| Compound | System | Theory | Remark | Result |
|---|---|---|---|---|
| interstitial oxygen in amorphous InGaZnO₄ quenched at 3 K/ps | at a site where it rests at charge 0 as a peroxide ion, with O bonded to Zn at 2.08 Å, Ga at 2.20 Å, Zn at 2.21 Å, and O bonded to Ga at 1.93 Å, In at 2.20 Å, Fermi level at the conduction band minimum, against ½O2 | DD-PBE0 | a learned potential made the glass; not checked against measurements, and a related check on crystals missed; one site in one model | formation energy (charge 0) 0.73 eV; formation energy (charge -2) -1.47 eV |
| cyclo[C(CC)CHCHCCHCH](ads) on Ru(101̄1) | - | r2SCAN+rVV10//rev-vdW-DF2 | the same calculation in rev-vdW-DF2 missed its lab check | formation energy (against CH4(g) and H2(g)) 8.16 eV |
| CH3CCCCH2 adsorbed on Mo(110) | - | optB88-vdW//rev-vdW-DF2 | the same calculation in rev-vdW-DF2 missed its lab check | formation energy (against CH4(g) and H2(g)) 3.63 eV |
| amorphous indium gallium oxide (1:5 In:Ga) with one O replaced by F | for E_F at the conduction band minimum and ½F₂ and ½O₂ reservoirs, at the oxygen site formerly bound to gallium at 1.83 and 1.85 Å and indium at 2.13 Å | HSE06 (relaxed in HSE06) | a learned potential made the glass; not checked against measurements; one site in one model | formation energy (charge +1) 0.39 eV |